Simulation summary

PBE0-D3(BJ)/SMD//B3LYP-D4 predicts that the aqueous oxidation of the Si-H bond of SiH-H on an edge of a ten-atom cage cut from silicon and capped with H, as on a (100) face (a cluster model of silicon) by H2SO5 (3 further explicit waters, etchant at 1 mol/L, its parts already together, one-step oxidation) (remark: this method missed its lab check; the change with temperature is unreliable; B3LYP-D4 and ωB97M-V disagree, so the saddle may be misplaced) has a per-bond log10 TST rate (rate in s⁻¹) for 1 M preassociated etchant at T = 80 °C of -4.3 and a per-bond log10 TST rate (rate in s⁻¹) for 1 M preassociated etchant at T = 130 °C of -3.2.
HSE06 on r2SCAN geometries predicts that an H atom (neighbours Ga at 1.74 Å (which has 3 O), Zn at 1.81 Å (3 O); nearest O at 2.72 and 2.82 Å) at an O vacancy holding one H (charge 0; as H on metal; the missing O was bonded to 2 Ga and 2 Zn; nearest metals Zn at 2.0 Å, Zn at 2.1 Å, Ga at 2.1 Å, Ga at 2.3 Å and Zn at 3.1 Å) in amorphous 1:3:6 indium-gallium-zinc oxide (remark: not checked against measurements; a learned potential made the glass; this form is never the stable one in HSE06) has an isotropic ¹H HFCC of 47.2 MHz, a principal ¹H hyperfine coupling constant of least magnitude of 42.3 MHz, a ¹H A-tensor principal value (middle by absolute value) of 43.2 MHz and a largest-magnitude principal value of the ¹H hyperfine tensor of 56.1 MHz.